DFT results

formula, system, method, remark, result
amorphous SiO2 slab bearing 4.1 OH per square nanometer of surface, "band of the scissor of CH2 bonded to C and Si (one mode per cell) at the reacting site before the step O-H* + O-Si(nPr)Cl2* → (O)2Si(nPr)Cl* + HCl (earlier: Si(nPr)Cl3 binds at O-H and loses Cl as HCl), cell area 1.5 nm²", PBEsol, "such values missed their lab check in r2SCAN+rVV10; one small patch, and a learned potential made the glass", harmonic normal-mode frequency 1358 cm⁻¹
"I-covered Rh(111) at a coverage of 5.4 I atoms/nm², starting from the clean surface", 0.75 nm² surface cell, r2SCAN+rVV10, r2SCAN+rVV10's magnetism here may be an artefact, "average Bader charge of added I at an fcc hollow site, bonded to 3 Rh -0.12 e; average I-Rh bond length for added I at an fcc hollow site bonded to 3 Rh 2.687 angstrom"